First-principles data

HSE06 on r²SCAN geometries predicts that a Zn atom (neighbours O at 1.84 and 1.86 Å; nearest metal Ga at 2.56 Å; 1.8 Å from the defect) at an O vacancy (charge +1; the missing O was bonded to 2 Ga and 2 Zn; nearest metals Zn at 1.8 Å, Ga at 2.1 Å, Ga at 2.4 Å, Zn at 2.6 Å and Ga at 3.1 Å) in amorphous InGaZnO4 of low density (5.53 g/cm³) (remark: not checked against measurements; a learned potential made the glass; the isotropic part lacks core polarization; this form is never the stable one in HSE06) has a ⁶⁷Zn isotropic hf coupling of 190 MHz, a ⁶⁷Zn hyperfine principal value (smallest in magnitude) of 173 MHz, a ⁶⁷Zn hyperfine principal value (intermediate in magnitude) of 184 MHz and a ⁶⁷Zn hyperfine tensor eigenvalue of greatest magnitude of 213 MHz.